First-principles data

rev-vdW-DF2 run on Co(CO)3(NO) adsorbed on Si-terminated CoSi2(111) precovered with 8.1 Cl per nm², surface cell area 1.12 nm² (remark: the surface itself rearranges) finished: max. Co-C bond length (adsorbate) = 1.80 angstrom, C–O bond length in the adsorbate = 1.15 angstrom, Co–N bond length in the adsorbate = 1.65 angstrom, N–O bond length in the adsorbate = 1.16 angstrom